Q: What does HSE06-D3(BJ)//r2SCAN+rVV10 with a CCSD(T) cluster correction give for the etch step (*O)3SiBr + HF(g) → (*O)3SiF + HBr(g) (HF replacing Br) on (101)-oriented α-cristobalite SiO2 with 4.9 single surface silanol groups per square nanometer (1.63 nm² cell) (remark: not checked against measurements)?
A: The reactant adsorption energy (negative if bound) is -0.56 eV.